Calculated properties

1. lead monoselenide in I-43m: HSEsol onset of strong absorption (10 per μm) 2.927 eV, reflectance at 589 nm 15.71 %, refractive index at 589 nm 2.313, extinction coefficient at 589 nm 0.000, refractive index at 193 nm 1.076, extinction coefficient at 193 nm 1.878; vs lab value: PbSe (NaCl-type, Fm-3m): refractive index 4.54 (at 6000 nm)
2. Ba2MgSeO6 in Fm-3m, (001) biaxial strain, ε = -2.4%: DFT (r2SCAN) onset of strong absorption (10 per μm) 6.424 eV, reflectance at 589 nm 13.72 %, refractive index at 589 nm 2.173, extinction coefficient at 589 nm 0.078, refractive index at 193 nm 2.495, extinction coefficient at 193 nm 0.145